Computed values

*MoO<sub>2</sub>F<sub>2</sub> → *MoOF<sub>2</sub> + *O on CH<sub>3</sub>*-precovered Mo(110), 7.1 CH<sub>3</sub>* nm⁻² (lateral cell area: 1.12 nm²) was studied in RPBE//rev-vdW-DF2 (remark: the clean surface was searched harder than the layer), where its energy of the transition state less that on the clean surface, both relative to the gas equals 2.30 eV.

An ordered monolayer of the alcohol C4H10O (R-OH → RO* + H*, R = butyl, H* on a surface anion) on pristine (10-10) face of GaN was studied in optB88-vdW on rev-vdW-DF2 geometries (remark: not checked against measurements; a small difference, which magnifies errors), where its reaction energy per added molecule (on going from 2.43 to 3.04 per nm², negative if favourable) equals -3.7 eV and its reaction energy per added molecule (on going from 3.04 to 4.06 per nm², negative if favourable) equals -2.5 eV.

The band of the Si-O stretch of OH bonded to Si (mixed with the motion of the slab's own bonds; 2 modes per cell) at the reacting site after the step O-H* + BCl3 → O-BCl2* + HCl on Q³ α-cristobalite SiO<sub>2</sub>(101) surface (4.9 SiOH nm⁻²) (A<sub>cell</sub> = 1.6 nm²) was studied in PBEsol (remark: such values missed their lab check in r2SCAN+rVV10; the product may have lower forms), where its harmonic wavenumber (intensity-weighted mean) equals 954 cm-1.

Within HSE06 ΔSCF, an O atom (bonded to 1 Ge at 1.75 Å and 1 Hf at 2.10 Å with an angle of 155°; 3.2 Å from the defect's centre; 0.6 Å into the amorphous HfO2 from the interface) at a Ge dangling bond (backed by three Ge) with added F (charge 0; 0.1 Å into the amorphous HfO2 from the interface) in a stack of (001)Ge/HfO<sub>2</sub> structure (remark: atoms' shifts narrowly missed their lab check; one small model of the interface; includes a wider rearrangement of the stack; atoms move off their sites) is found to have a core-level O 1s binding-energy shift (relative to the same atom without the defect) of 0.45 eV.

A Si vacancy next to interstitial H in 3C-carborundum (3C polytype, charge -1, C3v symmetry, local vibrational mode: the highest of 2, mainly a stretch of C-H) was studied in RPBE at r2SCAN's lattice, where its harmonic wavenumber equals 2969 cm-1.

Within optB88-vdW on rev-vdW-DF2 geometries, an ordered monolayer of the alcohol C8H18O (R-OH → RO* + H*, R = octyl, H* on a surface anion) on pristine (100) face of MgO (remark: not checked against measurements; a small difference, which magnifies errors; at one density or more, protons moved, so the layer isn't quite the equation's product) is found to have a reaction energy per added molecule (on going from 3.25 to 3.79 per nm², negative if favourable) of -1.5 eV and a reaction energy per added molecule (on going from 3.79 to 4.55 per nm², negative if favourable) of -2.2 eV.

Within r2SCAN with HSE06 band edges, interstitial Ar in cubic ceric oxide (growth conditions chosen to minimise the dopant's formation energy, Ar chemical potential 0 eV referenced to the element) (remark: a lower state may be missing; the guest may have taken a host atom's site; not checked against measurements) is found to have a formation energy with Fermi level at valence band top (charge +2) of 4.62 eV.

A free-standing 1.12 nm thick (101) film of CuAl2 (space group I4/mcm) (18 atomic layers, both faces Al-terminated and cut 0.34 Å above the next Cu layer, with 4.3 N atoms/nm² adsorbed in an ordered layer on the top face) was studied in r2SCAN (remark: partly reconstructed from the ideal cut), where its height of N above the film's highest atom equals -0.26 Å and its shortest distance from adsorbed N to Al equals 1.81 Å.

Within DD-r2SCAN, a C-for-O substitution next to a Ta-for-Hf substitution in ferroelectric orthorhombic hafnium(IV) oxide (global-minimum configuration found for each charge state) (remark: not checked against measurements) is found to have a relaxation volume (charge +3, Fermi level at the valence band top) of 3.8 Å³, a relaxation volume (charge +3, Fermi level at the conduction band bottom) of 9.3 Å³, a slope of the formation energy with tensile biaxial strain in the (001) plane (charge +3, Fermi level at the valence band top) of -85 meV/% and a slope of the formation energy with tensile strain under uniaxial stress along [100] (charge +3, Fermi level at the valence band top) of -44 meV/%.

An F atom (in F5W; bonded to W, and to Ga of the surface; F-W 2.28 Å, F-surface Ga 1.84 Å) of reacted WF6 (split into F5W (on Ga and O) and F (on Ga)) on beta-Ga<sub>2</sub>O<sub>3</sub> (010) (clean surface) (θ = 0.73 nm⁻²) was studied in HSE06 ΔSCF on r2SCAN+rVV10 geometries (remark: not checked against measurements; the surface is metastable, as it has a lower form; other products may be lower), where its core-level F 1s binding-energy shift (relative to F bonded to W in gaseous WF6) equals -2.60 eV.

The band of the Hf-Cl stretch of Cl bonded to Hf (mixed with the Hf-N stretch of NH2 bonded to Hf and Si; one mode per cell) at the reacting site after the step N-H* + HfCl4 → N-HfCl3* + HCl on amorphous Si3N4 with 4.3 NH2 and 4.3 NH per nm² (1.2 nm² cell) was studied in r2SCAN+rVV10 (remark: not checked against measurements; one small patch, and a learned potential made the glass; the product may have lower forms; less sure, as it couples to atoms that were held), where its infrared intensity (per cell, field normal to the surface) equals 23 km/mol.

Within LAK on r2SCAN geometries, an In atom (bonded to 6 O at 2.07 to 2.41 Å) in amorphous In-Ga-Zn oxide (In:Ga:Zn = 3:2:1) (defect-free, quenched sample 8) (remark: such values missed their lab check, which had only other elements; a learned potential made the glass; the sign means little, as η is near 1) is found to have a quadrupole coupling C_Q of ¹¹⁵In of -204 MHz.

Interstitial W in cubic La2O3 (space group Ia-3) (in the growth that favours it most, with chemical potentials relative to the elements of 0 eV for W) was studied in r2SCAN with HSE06 band edges (remark: a lower state may be missing; not checked against measurements), where its formation energy with Fermi level at valence band top (charge +3) equals -4.74 eV, its formation energy with Fermi level at valence band top (charge +2) equals -1.51 eV, its formation energy with Fermi level at valence band top (charge +1) equals 1.81 eV, its formation energy with Fermi level at valence band top (charge 0) equals 5.61 eV and its formation energy with Fermi level in mid gap equals 2.65 eV.

Within r2SCAN, diffusion of the pair of substitutional Cl and a vacancy on Si sites along the (101) twin boundary in C54 TiSi2 (with a the shortest axis and c the longest) (remark: not checked against measurements) is found to have a segregation energy from the same defect in bulk TiSi2 (negative if bound) of -1.44 eV.

An O atom (bonded to 1 In and 2 Ga; to 3 Ga without the defect; 3.99 Å from the defect) at interstitial H (charge -1; as a hydroxyl; nearest metals Ga at 2.6 Å, Ga at 2.6 Å, Ga at 2.7 Å, Ga at 2.8 Å and Ga at 3.0 Å) in amorphous In-Ga oxide (In:Ga = 1:5) was studied in r2SCAN (remark: not checked against measurements; a learned potential made the glass; metals trap two of the electrons, and in HSE06 such forms are almost never as stable as charge +1; includes a lasting rearrangement of the glass; without the cell's charged background, about 0.2 eV higher per unit of positive charge; with the core hole its sign may differ), where its initial-state O 1s binding-energy shift (relative to its element's mean in the defect-free film) equals -0.83 eV and its initial-state O 1s binding-energy shift (relative to the same atom without the defect) equals -1.25 eV.

the reaction intermediate for Sc–N bond cleavage by F⁻ in Sc(OH)F(H<sub>2</sub>O)-NHSc(OH)<sub>2</sub>(H<sub>2</sub>O) (ScN cluster model) in aqueous solution (3 further explicit waters, etchant at 1 mol/L, a path on which the metal first binds the new group; at this point: with the bond whole and a new group other than water on the metal) was studied in B3LYP-D4/C-PCM, where its Sc-N distance (bond to the leaving group) equals 2.266 Å.